Compound  System  Method  Remark  Ratio of forward rate constants for H and D, k_f(H)/k_f(D), at 125 °C  Ratio of forward rate constants for H and D, k_f(H)/k_f(D), at 400 °C  KIE (k_H/k_D) of the reverse reaction at 125 °C  KIE (k_H/k_D) of the reverse reaction at 400 °C
Ge dangling bond back-bonded to three Ge atoms near the GeO2/Ge(110) interface  0.9 Å into the Ge from interface 1, total charge 0, reaction: Ge• + H2 → Ge-H + H  r2SCAN + harmonic transition-state theory  one path at one site in one model; the released atom ends up bonded, not free; may include a change elsewhere in the stack; only H's modes are counted; no tunnelling; not checked against measurements  4.2  2.8  3.2  2.1